Calculated properties

## Po$_6$Bi$_4$As$_2$Se$_3$ (space group C2/m, monoclinic)
rev-vdW-DF2 results
energy of mixing ΔE$_{mix}$ (reference states: Po$_2$As$_2$Se and Po$_2$Bi$_2$Se, both in space group R$\bar{3}$m): 15.42 meV per atom

## Po$_6$Bi$_5$AsSe$_3$ (space group Cm, monoclinic)
rev-vdW-DF2 results
energy of mixing ΔE$_{mix}$ (reference states: Po$_2$As$_2$Se and Po$_2$Bi$_2$Se, both in space group R$\bar{3}$m): 7.345 meV per atom